crystal; space group; method; result
Hf4CuAg; P4/mmm; DFT-r2SCAN; "bare Drude plasma energy 3.15 eV; smallest principal Drude plasma energy ħω_p 2.43 eV; lowest bulk plasmon energy 13.64 eV; fraction of incident sunlight absorbed by an opaque specimen 44 %; light transmittance τv of a 10 nm layer 22 %; width of the hyperbolic frequency range 0.00 eV"
Ca4Ag3; R-3m, rhombohedral; DFT-r2SCAN; "calcium 3d density of states at the Fermi energy per eV per calcium atom 0.97; silver 4d density of states at the Fermi energy per eV per silver atom 0.027"